Calculations on Hf$_{0.5}$Zr$_{0.5}$O$_{2}$:Ba (Pca2₁, 3.12% cation-site substitution, 1.56% of O sites vacant for charge balance) (polar-phase (111) in-plane lattice, ε$_{∥}$ = +3%, this phase in its lowest-energy epitaxial orientation, single quasirandom Zr$_{16}$Hf$_{15}$BaO$_{63}$ supercell) with r2SCAN+rVV10 yield an effective coordination of Ba atoms of 7.1, a mean Ba bond length of 2.617 angstrom, an effective coordination of Hf atoms of 6.4, a mean Hf bond length of 2.137 angstrom, an effective coordination of Zr atoms of 6.3 and a mean Zr bond length of 2.149 angstrom.
Calculations on Ba+Ta co-substituted Hf$_{0.5}$Zr$_{0.5}$O$_{2}$ with the tetragonal P42/nmc structure (cation-site fractions: 3.12% Ba, 6.25% Ta) (zero external stress, random alloy modelled by one Zr$_{15}$Hf$_{14}$Ta$_{2}$BaO$_{64}$ SQS) with r2SCAN+rVV10 (remark: the tetragonal cell is distorted, and is tetragonal only on average) yield an effective coordination of Ba atoms of 7.9, a mean Ba bond length of 2.541 angstrom, an effective coordination of O atoms of 3.1 and a mean O bond length of 2.124 angstrom.